zinc gallium sulfide (Zn2Ga2S5) [P1] by HSE06 -> calculated least direct gap 2.77 eV, calculated band gap with spin-orbit coupling 2.76 eV
ZnInAl2AsSe4 [P1] by HSE06 -> calculated band gap 2.60 eV
TiVAl2 [I4/mmm], (112) surface by PBEsol -> surface energy 1.95 J/m²
MnFeCo2Si6 [Immm] by r2SCAN -> bulk modulus 200 GPa
Mg3CdTe4 [P63/mmc], interstitial H by a hydrogen-like model (on r²SCAN+rVV10's band mass) (remark: a hydrogen-like estimate) -> defect's donor level, below the conduction-band bottom 0.01 eV, defect's deepest level, from the nearer band edge 0.01 eV
CuO [P42/mmc] by r2SCAN -> net moment 0.00 μB per atom
Rb2MgBr2Cl2 [I4/mmm] by r2SCAN -> density 3.10 g/cm³, energy above competing phases 63 meV/atom, cohesive energy 3.24 eV/atom
magnesium tantalum nitride (Mg17Ta8N24) [C2/m] by PBEsol -> net moment 0.00 μB per atom